{"compound": "BaSrZr2O6", "space_group": "Amm2, No. 38", "system": "relaxed from the Cm phase", "method": "r²SCAN", "computed energy band gap [eV]": 3.8}